HSE06 on r²SCAN geometries run on a-In–Ga–Zn–O with cation ratio In:Ga:Zn = 5:1:6, O atom (neighbours Zn at 1.91 Å (which has 3 O), Ga at 2.00 Å (5 O), In at 2.20 Å (7 O), In at 2.55 Å (5 O); 2.71 Å from the defect) at an O vacancy with one H 2.5 Å away (charge -1; as H on metal; the missing O was bonded to 3 In; the metals nearest to the vacant site are In at 1.9 Å, In at 2.2 Å, In at 2.4 Å, In at 2.5 Å and Ga at 3.6 Å) (remark: such values missed their lab check; a learned potential made the glass; it may ionize in a larger cell; metals trap two of the electrons, and in HSE06 such forms are almost never as stable as charge +1; includes a lasting rearrangement of the glass) finished: C_Q(¹⁷O) = -2.13 MHz, quadrupolar asymmetry = 0.37
rev-vdW-DF2//r²SCAN+rVV10 run on low-cristobalite SiO₂(101) carrying 4.9 single (Q³) SiOH groups per 100 Å², reaction O-AlMeCl* + H2O → O-AlMe(OH)* + HCl (co-reactant's ligand exchange; following O-H* + AlMe2Cl → O-AlMeCl* + CH4; the grafted Al is bonded to one O and one OH of the surface), calculated in a cell of 1.63 square nanometers (remark: r2SCAN+rVV10 missed its lab check on barriers; a higher saddle may lie on the way) finished: barrier height ΔE‡ referenced to the adsorbed reactant state = 1.25 eV, TS energy relative to isolated reactants = 0.22 eV, reverse activation barrier from an intermediate = 0.41 eV
r²SCAN+rVV10//rev-vdW-DF2 run on MoO₂I₂ adsorbed on Mo(321) with a precoverage of 7.2 CO nm⁻², 1.11 nm² of surface per periodic cell (remark: the same calculation in rev-vdW-DF2 missed its lab check on clean surfaces; the layer rearranges into a higher form than its reference, and a lower one may exist; it may split as it lands) finished: adsorption energy E_ads (negative = bound) = -5.04 eV, adsorption energy relative to that on the clean surface (positive = destabilized) = 2.77 eV
HSE06 run on diamond (C), nearest-neighbor As_{C}–Cᵢ pair, charge +2, spin 1/2, about Cs symmetry, nucleus: C with 4 C at 1.48 to 1.58 Å, 2.2 Å from the atom with the most spin, mean of 2 alike finished: A_iso(¹³C) = 25.6 MHz, ¹³C anisotropic hyperfine parameter b (A∥ = a + 2b) = 2.60 MHz, Voronoi spin population of the atom = 0.020 electrons, l = 0 projected spin population in the atom's PAW sphere = 0.004 electrons, p-orbital spin population in the atom's PAW sphere = 0.010 electrons
r²SCAN+rVV10 run on polar orthorhombic (Pca21) HfO2 with Er on 6.25% of the cation sites and compensating vacancies on 1.56% of the O sites, (001) film at -2% biaxial strain, one quasi-random Hf30Er2O63 cell, uniform polarization reversal with oxygen crossing the cation planes, through Pbcm (remark: this method missed its lab check; real films switch at far lower fields) finished: homogeneous-switching coercive field from the path's steepest slope, forward = 21.0 MV/cm, Ec,int from the path's maximum slope, backward direction = 21.4 MV/cm
HSE06 on r²SCAN+rVV10 geometries run on polar o-HfO₂ co-doped on the cation sublattice with Mg (3.12%) and Mo (3.12%), stress-free cell, one SQS of composition Hf₃₀MgMoO₆₄, uniform +P to -P reversal, polar ↔ spacer layers (remark: not checked against measurements; may be too low, as this method's own top may lie elsewhere; another path to the same state is lower) finished: ferroelectric switching barrier = 25.7 meV per formula unit
optB88-vdW//rev-vdW-DF2 run on SiH₃Cl/NiSi(111) adsorption system (Ni/Si-terminated, 8.6 CO/nm² preadsorbed), 1.16 nm² of surface per periodic cell (remark: the same calculation in rev-vdW-DF2 missed its lab check on clean surfaces; the surface itself rearranges) finished: adsorption energy E_ads (negative = bound) = -0.53 eV, adsorption energy relative to that on the clean surface (positive = destabilized) = -0.12 eV
r2SCAN run on Cu [Fm3̄m, No. 225], ordered substitutional alloy with S occupying 1/16 of the Cu sites, charge-neutral Cu₁₅S supercell (Im-3m) finished: average lattice parameter a referred to the host unit cell = 3.600 angstrom
r2SCAN run on P42/nmc tetragonal HfO₂, Sc on 6.25% of cation sites, compensating O vacancies on 1.56% of O sites, Hf₃₀Sc₂O₆₃ SQS supercell, one configuration, matched to the polar phase's (111) plane at -2% biaxial strain, own lowest-energy orientation (remark: the same calculation in r2SCAN+rVV10 missed its lab check; the tetragonal cell is distorted, and is tetragonal only on average) finished: total energy relative to the ferroelectric orthorhombic (Pca2_1) film = 22.7 meV per formula unit
r²SCAN+rVV10//rev-vdW-DF2 run on the reaction Ti(N(CH3)2)3Cp(g) + [AlI3]2(g) + 3 H2(g) → TiAl(s) + AlCp(g) + 3/2 HN(CH3)2(g) + 3/2 CH3NCH2(g) + 6 HI(g) (remark: this method missed its lab check, putting depositions too far uphill) finished: reaction energy (electronic) = 11.38 eV, ΔG_rxn (200 °C, each gas at 1 bar) = 7.26 eV, ΔG_rxn (300 °C, each gas at 1 bar) = 6.49 eV, ΔG_rxn (400 °C, each gas at 1 bar) = 5.73 eV
r²SCAN on r²SCAN+rVV10 geometries run on a free-standing (112) film of 7 cation layers cut from tetragonal (P42/nmc) Hf0.5Zr0.5O2, indexed on a 3.6 × 3.6 × 5.2 Å cell, Hf and Zr in alternate planes, bare (remark: not checked against measurements; it may have no barrier to the lower form; only metastable) finished: γ_surf (mean of both faces) = 1.65 J/m2, magnitude of the vacuum-level offset between the two faces = 0.13 eV
rev-vdW-DF2 run on bare (101̄0)-oriented AlN surface, ordered monolayer of the phosphonic acid C6H2F5O3P (R-PO(OH)2 → RPO3H* + H*, R = pentafluorophenyl, H* on a surface anion), 4.32 molecules/nm², 2 per cell (remark: not checked against measurements; protons moved, so the layer isn't quite the equation's product; the molecules pull a cation off the surface, and may etch it) finished: reaction energy per molecule relative to the uncoated surface and gas-phase molecules (negative = favorable) = -5.80 eV, area-normalised energy of reaction between the uncoated substrate and the vapour (negative when exothermic) = -25.0 eV/nm²